Calculated properties

orthorhombic BaVS₃, (110) facet, 11.5 Å slab by DFT-r2SCAN (remark: doubtful: this method may have relaxed the cell to another structure than the given one) => ionization energy 3.96 eV
monoclinic Cu₂Ge₃O₈ in C2/m, (100) facet, 9.6 Å slab by DFT-HSE06 (remark: not the ground state) => ionization energy 7.49 eV
tetragonal Mg₂CdN₂ in I4/mmm, (110) facet, 8.8 Å slab by HSE03 (remark: doubtful: this k-mesh is coarse for a metal) => ionization energy 4.55 eV
ZrTeS4, Br substituting for S (next to 2 Te and 1 Zr) in a sheet, 1 in 48 by DFT-HSE06 (remark: doubtful: the cells may differ in a second way, such as a distortion that only some of them made, so their differences needn't come from the stated change) => ionization energy 4.79 eV